When the (Zn(Ga) + H(i)) complex in IGZO (P2/m) (Ga and Zn ordered in rows, charge 0, atom: O with 1 H at 0.97 Å and 3 Zn at 2.00 to 2.10 Å, 1.0 Å from the defect) is calculated with HSE06 ΔSCF on r2SCAN geometries (remark: such values missed their lab check), the O 1s core-level shift relative to the same site in the perfect crystal is 1.37 eV and the ΔE_B(O 1s) relative to the perfect-crystal O site average is 1.43 eV.